DFT results

- Mg5In (Amm2): GGA-PBEsol density of states within about 0.2 eV of the Fermi energy 0.394 states/eV per atom
- Zn3Al (R-3m, #166), (11-20) facet, slab thickness = 7.0 Å: DFT-LDA density of states within about 0.2 eV of the Fermi energy 0.398 states/eV per atom
- WRu5Al4 (P4/mmm): GGA-PBEsol density of states within about 0.2 eV of the Fermi energy 0.728 states/eV per atom, arithmetic mean of the Voigt and Reuss shear moduli 111.8 GPa, polycrystalline Young's modulus (Hill) 289.5 GPa, single-crystal elastic constant C11 338.9 GPa, single-crystal elastic constant C12 167.8 GPa, single-crystal elastic constant C13 186.8 GPa
- La3Ru2Cu4 (C2/m), (110) surface, 7.8 Å film: r²SCAN density of states within about 0.2 eV of the Fermi energy 0.412 states/eV per atom
- Sc4Ru2ZnGa (R-3m), (11-20) surface, 6.9 Å film: r²SCAN density of states within about 0.2 eV of the Fermi energy 0.703 states/eV per atom
- ZrPdSn (Pnma), (010) surface, 6.8 Å film: HSE density of states within about 0.2 eV of the Fermi energy 0.677 states/eV per atom
- VCu2, slab cut parallel to the (101) plane, around 10 Å thick, {331} surface in the parent cubic setting: r²SCAN density of states within about 0.2 eV of the Fermi energy 0.901 states/eV per atom
- CaNi4Sb2 (I4/mcm, #140), (100) facet, slab thickness = 7.6 Å: GGA-PBEsol density of states within about 0.2 eV of the Fermi energy 0.779 states/eV per atom
- HfZr2 (P6/mmm), (10-10) surface, 4.3 Å film: r2SCAN+D3(BJ)-ATM density of states within about 0.2 eV of the Fermi energy 1.522 states/eV per atom
- TiNb2 (Cmcm, #63): vdW-DF3-opt1 density of states within about 0.2 eV of the Fermi energy 1.515 states/eV per atom
- Ca2Mg4Zn (R-3m, #166), (0001) facet, slab thickness = 7.4 Å: vdW-DF2 (remark: doubtful) density of states within about 0.2 eV of the Fermi energy 0.630 states/eV per atom
- ZnNbF6 (P312, #149), (11-20) facet, slab thickness = 7.5 Å: r²SCAN density of states within about 0.2 eV of the Fermi energy 0.772 states/eV per atom
- CaFeNiAs2, slab cut parallel to the (100) plane, about 8 Å thick, with antimony in place of the outermost arsenic: GGA-PBEsol density of states within about 0.2 eV of the Fermi energy 0.716 states/eV per atom, spin polarisation of the electronic states near the Fermi level -4.18 %, largest local spin magnetic moment μ_spin 2.147 μB
- TaBSe (R-3m, #166), ultrathin sheet, layer count 2: r2SCAN+D3(BJ) density of states within about 0.2 eV of the Fermi energy 0.184 states/eV per atom
- Ni3In4 (C2/m, #12), (001) facet, slab thickness = 4.9 Å: BLYP (remark: doubtful: the average over energy may be far from the value at the Fermi level itself, and can even change the other way) density of states within about 0.2 eV of the Fermi energy 0.589 states/eV per atom
- Ga3Bi (P63/mmc), (0001) surface, 11.5 Å film: WC (remark: doubtful) density of states within about 0.2 eV of the Fermi energy 0.464 states/eV per atom